DFT results

wurtzite GaN (P63mc), Fe–Li complex (Fe_Ga–Li_i), charge 0, spin 2, about Cs symmetry, nucleus: Ga with 4 N at 1.92 to 2.00 Å and 1 Li at 2.36 Å, 3.39 Å from the atom with the most spin, mean of 2 alike by PBEsol on HSE06 geometries -> quadrupole coupling eQVzz/h of ⁶⁹Ga 17.1 MHz, net spin on the atom (in its Voronoi cell) 0.006 electrons